Calculated properties

compound  symmetry  functional  calculated minimum direct band gap [eV]
K3YV2O8  P-3m1  HSE06  5.10